First-principles data

We ran LDA (VWN) on ordered Ca₄Sn₀.₅Ge₀.₅P (No. 139) (remark: doubtful: it includes the strain energy of another functional's geometry) and found that its enthalpy of mixing ΔH_mix from the P4/mmm end members Ca₄GeP and Ca₄SnP is 3.129 meV/atom.